Calculations on the (110) surface of fergusonite YNbO4 [C2/c] (ending in YO over O, from the bulk band edges) with r2SCAN yield an E_vac − E_CBM of 1.51 eV.
Calculations on C on Si's site next to P on Ge's site in zinc-blende SiGe [F-43m] (an ordered alloy) with HSE06 (remark: C_Si–P_Ge(0) can rearrange into a lower defect; C_Si(0) can rearrange into a lower defect) yield a binding energy of the complex for C_Si^{0} + P_Ge^{+} + e⁻ → (C_Si–P_Ge)^{0} (energy cost of separating the pair) of 0.00 eV.